First-principles data

Formula & Symmetry & experiment & Theory & Result \\
\hline
CuCmOS & P4/nmm & - & r2SCAN shifted to the HSE06 gap & static index of refraction (electronic only) 2.62; ion-clamped dielectric constant 6.85; optical constant n at 589 nm 2.79; long-wavelength refractive-index anisotropy 0.099; Δn at 589 nm 0.139; E_onset (direct absorption, α = 1/μm) 2.63 eV \\
RbAsSe2 & C2/c & - & r2SCAN+rVV10 shifted to the HSE06 gap & static index of refraction (electronic only) 2.36; ion-clamped dielectric constant 5.57; optical constant n at 589 nm 2.63; long-wavelength refractive-index anisotropy 0.102; Δn at 589 nm 0.178; E_onset (direct absorption, α = 1/μm) 2.53 eV \\
MnSiPO & Pmc21 & - & r2SCAN shifted to the HSE06 gap & static index of refraction (electronic only) 3.16; ion-clamped dielectric constant 9.99; optical constant n at 589 nm 2.19; long-wavelength refractive-index anisotropy 0.563; Δn at 589 nm 1.141; E_onset (direct absorption, α = 1/μm) 1.14 eV \\
Ag3SiP7 & P21/m & - & r2SCAN shifted to the HSE06 gap & static index of refraction (electronic only) 3.69; ion-clamped dielectric constant 13.6; optical constant n at 589 nm 4.75; long-wavelength refractive-index anisotropy 0.281; Δn at 589 nm 0.836; E_onset (direct absorption, α = 1/μm) 1.43 eV \\
UY2Li3Se6 & C2/m & - & r2SCAN shifted to the HSE06 gap & static index of refraction (electronic only) 2.63; ion-clamped dielectric constant 6.90; optical constant n at 589 nm 2.25; long-wavelength refractive-index anisotropy 0.305; Δn at 589 nm 0.213; E_onset (direct absorption, α = 1/μm) 1.06 eV \\
GeF4 & I4/mmm & - & r2SCAN+rVV10 shifted to the HSE06 gap & static index of refraction (electronic only) 1.49; ion-clamped dielectric constant 2.23; optical constant n at 589 nm 1.50; long-wavelength refractive-index anisotropy 0.045; Δn at 589 nm 0.046; Vd 84 \\
CrIn2BiO6 & R3 & - & r2SCAN+U shifted to the HSE06 gap & static index of refraction (electronic only) 2.26; ion-clamped dielectric constant 5.12; optical constant n at 589 nm 2.36; long-wavelength refractive-index anisotropy 0.041; Δn at 589 nm 0.037; Vd 16 \\
MnNa2Br2Cl2 & Cmmm & - & r2SCAN+U+rVV10 shifted to the HSE06 gap & static index of refraction (electronic only) 1.73; ion-clamped dielectric constant 2.99; optical constant n at 589 nm 1.76; long-wavelength refractive-index anisotropy 0.028; Δn at 589 nm 0.033; Vd 37 \\
Al2MgTe4 & I-42m & - & r2SCAN+rVV10 shifted to the HSE06 gap & static index of refraction (electronic only) 2.57; ion-clamped dielectric constant 6.59; optical constant n at 589 nm 2.79; long-wavelength refractive-index anisotropy 0.015; Δn at 589 nm 0.028; E_onset (direct absorption, α = 1/μm) 2.43 eV \\
C22H30O6S2 & P-1 & - & r2SCAN+rVV10 shifted to the HSE06 gap & static index of refraction (electronic only) 1.76; ion-clamped dielectric constant 3.11; optical constant n at 589 nm 1.87; long-wavelength refractive-index anisotropy 0.320; Δn at 589 nm 0.537; E_onset (direct absorption, α = 1/μm) 2.78 eV \\
AcON & C2/m & - & r2SCAN shifted to the HSE06 gap & static index of refraction (electronic only) 2.39; ion-clamped dielectric constant 5.72; optical constant n at 589 nm 3.35; long-wavelength refractive-index anisotropy 0.671; Δn at 589 nm 2.105; E_onset (direct absorption, α = 1/μm) 2.01 eV \\
MoFeSbO6 & P4_2nm & - & r2SCAN+U shifted to the HSE06 gap & static index of refraction (electronic only) 2.41; ion-clamped dielectric constant 5.79; optical constant n at 589 nm 2.75; long-wavelength refractive-index anisotropy 0.039; Δn at 589 nm 0.206; E_onset (direct absorption, α = 1/μm) 2.00 eV \\
SnReO4Cl & Pmn21 & - & r2SCAN+rVV10 shifted to the HSE06 gap & static index of refraction (electronic only) 2.20; ion-clamped dielectric constant 4.82; optical constant n at 589 nm 2.30; long-wavelength refractive-index anisotropy 0.085; Δn at 589 nm 0.126; Vd 15 \\
C10H18CaCl2F2N2O4 & P2_1 & - & r2SCAN+rVV10 shifted to the HSE06 gap & static index of refraction (electronic only) 1.56; ion-clamped dielectric constant 2.44; optical constant n at 589 nm 1.58; long-wavelength refractive-index anisotropy 0.050; Δn at 589 nm 0.054; Vd 51 \\
Ba2TiSi2O8 & P4bm & refractive index 1.775 (fresnoite), size of the birefringence 0.01 (fresnoite, single crystal, at 589 nm, synthetic) & r2SCAN shifted to the HSE06 gap & static index of refraction (electronic only) 1.75; ion-clamped dielectric constant 3.05; optical constant n at 589 nm 1.77; long-wavelength refractive-index anisotropy 0.054; Δn at 589 nm 0.056; Vd 52 \\
Al2TeS2 & I4_1md & - & r2SCAN+rVV10 shifted to the HSE06 gap & static index of refraction (electronic only) 2.35; ion-clamped dielectric constant 5.50; optical constant n at 589 nm 2.47; long-wavelength refractive-index anisotropy 0.013; Δn at 589 nm 0.010; Vd 14 \\
ZnPdBr6 & C2/m & - & r2SCAN+rVV10 shifted to the HSE06 gap & static index of refraction (electronic only) 2.73; ion-clamped dielectric constant 7.44; optical constant n at 589 nm 3.08; long-wavelength refractive-index anisotropy 0.567; Δn at 589 nm 0.701; E_onset (direct absorption, α = 1/μm) 1.45 eV \\
NASICON-type BaZr4P6O24 & - & - & r2SCAN shifted to the HSE06 gap & static index of refraction (electronic only) 1.66; ion-clamped dielectric constant 2.77; optical constant n at 589 nm 1.68; long-wavelength refractive-index anisotropy 0.021; Δn at 589 nm 0.022; Vd 49 \\
BeBaP2O7 & P-1 & - & r2SCAN shifted to the HSE06 gap & static index of refraction (electronic only) 1.64; ion-clamped dielectric constant 2.69; optical constant n at 589 nm 1.65; long-wavelength refractive-index anisotropy 0.016; Δn at 589 nm 0.016; Vd 82 \\
NpPbBa2O6 & C2/m & - & r2SCAN shifted to the HSE06 gap & static index of refraction (electronic only) 2.25; ion-clamped dielectric constant 5.05; optical constant n at 589 nm 2.37; long-wavelength refractive-index anisotropy 0.025; Δn at 589 nm 0.027; Vd 12 \\
U2Co3O8 & Pnnm & - & r2SCAN+U shifted to the HSE06 gap & static index of refraction (electronic only) 2.14; ion-clamped dielectric constant 4.58; optical constant n at 589 nm 2.20; long-wavelength refractive-index anisotropy 0.108; Δn at 589 nm 0.116; Vd 25 \\
USr2Na3O6 & C2/m & - & r2SCAN+U shifted to the HSE06 gap & static index of refraction (electronic only) 1.79; ion-clamped dielectric constant 3.22; optical constant n at 589 nm 1.82; long-wavelength refractive-index anisotropy 0.063; Δn at 589 nm 0.067; Vd 37 \\
C12H12O2S & P1 & - & r2SCAN+rVV10 shifted to the HSE06 gap & static index of refraction (electronic only) 1.78; ion-clamped dielectric constant 3.17; optical constant n at 589 nm 1.83; long-wavelength refractive-index anisotropy 0.141; Δn at 589 nm 0.164; Vd 19 \\
RbPtPaS3 & Cmcm & - & r2SCAN+rVV10 shifted to the HSE06 gap & static index of refraction (electronic only) 2.84; ion-clamped dielectric constant 8.05; optical constant n at 589 nm 3.63; long-wavelength refractive-index anisotropy 0.708; Δn at 589 nm 2.058; E_onset (direct absorption, α = 1/μm) 1.63 eV \\
GeH2SI2 & Cmc2_1 & - & r2SCAN+rVV10 shifted to the HSE06 gap & static index of refraction (electronic only) 2.33; ion-clamped dielectric constant 5.42; optical constant n at 589 nm 2.79; long-wavelength refractive-index anisotropy 0.095; Δn at 589 nm 0.810; E_onset (direct absorption, α = 1/μm) 2.18 eV \\
ZnCdO2 & Cm & - & r2SCAN shifted to the HSE06 gap & static index of refraction (electronic only) 2.18; ion-clamped dielectric constant 4.75; optical constant n at 589 nm 2.34; long-wavelength refractive-index anisotropy 0.022; Δn at 589 nm 0.078; E_onset (direct absorption, α = 1/μm) 1.63 eV \\
PbSe2O5 & P2_1/c & - & r2SCAN shifted to the HSE06 gap & static index of refraction (electronic only) 2.01; ion-clamped dielectric constant 4.03; optical constant n at 589 nm 2.06; long-wavelength refractive-index anisotropy 0.050; Δn at 589 nm 0.052; Vd 26 \\
Sc2MnS4 & Fd-3m & - & r2SCAN shifted to the HSE06 gap & static index of refraction (electronic only) 2.50; ion-clamped dielectric constant 6.24; optical constant n at 589 nm 2.69; E_onset (direct absorption, α = 1/μm) 2.89 eV; calculated absorption threshold measured from the band-gap energy 0.54 eV; E_onset (direct absorption, α = 10/μm) 3.45 eV \\
Zn2SrF6 & C2/m & - & r2SCAN shifted to the HSE06 gap & static index of refraction (electronic only) 1.44; ion-clamped dielectric constant 2.06; optical constant n at 589 nm 1.44; long-wavelength refractive-index anisotropy 0.009; Δn at 589 nm 0.009; Vd 95 \\
Sn2InCsF8 & P-1 & - & r2SCAN shifted to the HSE06 gap & static index of refraction (electronic only) 1.65; ion-clamped dielectric constant 2.73; optical constant n at 589 nm 1.69; long-wavelength refractive-index anisotropy 0.051; Δn at 589 nm 0.063; Vd 26 \\
Fr4PuO5 & I4 & - & r2SCAN+rVV10 shifted to the HSE06 gap & static index of refraction (electronic only) 1.91; ion-clamped dielectric constant 3.63; optical constant n at 589 nm 1.95; long-wavelength refractive-index anisotropy 0.077; Δn at 589 nm 0.077; Vd 27 \\
Tc2AgLiO8 & P-3m1 & - & r2SCAN shifted to the HSE06 gap & static index of refraction (electronic only) 2.10; ion-clamped dielectric constant 4.41; optical constant n at 589 nm 2.19; long-wavelength refractive-index anisotropy 0.108; Δn at 589 nm 0.153; Vd 15 \\